orthorhombic Cu2GeSe3 [Imm2] by DFT (PBEsol) -> density of electronic states g(E) within roughly 0.2 eV on either side of the Fermi level 0.156 states/eV per atom
CrHfPt6 [P4/mmm] by WC (remark: doubtful: it includes the strain energy of another functional's geometry) -> heat of formation -0.67 eV per atom